When the (010) ordered Ge0.5Si0.5O2 surface [Cmmm, no. 65] (12.2 Å slab) is calculated with MACE-MPA-0 (machine-learned potential), the surface energy σ is 0.96 J/m^2.

When the (11-20) CrNbC2 surface [P-6m2, no. 187] (8.7 Å slab) is calculated with r²SCAN (remark: doubtful), the density of electronic states g(E) within roughly 0.2 eV on either side of the Fermi level is 0.637 states/eV per atom.

When the (10-10) surface of PdTe2 [P-3m1] (10.5 Å film) is calculated with PBEsol, the E_vac − EF is 4.88 eV.

When a sheet of GeBiSbS4 [R3m] (2 layers) is calculated with rev-vdW-DF2 (remark: doubtful), the E_vac − E_CBM is 5.21 eV.